## BaSr2AsN (space group P4/mmm)
hybrid DFT (HSE06) results
calculated least direct gap: 0.50 eV
calculated band gap with spin-orbit coupling: 0.50 eV
calculated least direct gap with spin-orbit coupling: 0.50 eV

## BaMnO2At (space group Cmcm)
hybrid DFT (HSE06) results
calculated least direct gap: 3.22 eV
calculated band gap with spin-orbit coupling: 2.45 eV